Task: estimate the HSE06 result for Nb4 S1 Te9 Zr1 [Cm, #8].
Answer: DOS within ~0.4 eV of E$_F$ 0.293 states/eV per atom

Task: estimate the r2SCAN-L result for Hf2 Ni2 Pd2 Sb4 Ti1 [Pm, #6] (at a pressure of 8 GPa).
Answer: DOS within ~0.4 eV of E$_F$ 0.376 states/eV per atom

Task: estimate the PBEsol result for Sc3 Te4 [I$\bar{4}$3d, #220].
Answer: DOS within ~0.4 eV of E$_F$ 0.837 states/eV per atom

Q: What does revTPSS give for Ir1 La1 Si1 [P2$_1$3, #198] (at a pressure of 1 GPa)?
A: The DOS within ~0.4 eV of E$_F$ is 0.399 states/eV per atom.

Task: estimate the HSE06 result for Cr1 Nb1 Ta1 Ti1 W4 [Cm, #8].
Answer: DOS within ~0.4 eV of E$_F$ 0.691 states/eV per atom

Q: What does r²SCAN give for Fe3 O8 Pb2 Y1 [P4/mmm, #123]?
A: The DOS within ~0.4 eV of E$_F$ is 0.194 states/eV per atom, the spin polarisation near the Fermi level is -51.18 % and the maximum site-projected spin moment is 4.071 Bohr magnetons.

Q: What does optPBE-vdW give for La1 Pd3 [P6$_3$/mmc, #194]?
A: The DOS within ~0.4 eV of E$_F$ is 0.424 states/eV per atom.

Q: What does PBEsol give for Ge6 Pb1 S2 Se5 [C2/m, #12]?
A: The DOS within ~0.4 eV of E$_F$ is 0.058 states/eV per atom.